First-principles data

1. Co₂Gd₂BC₃ (space group P1): PBEsol average B nearest-neighbor distance 1.490 Å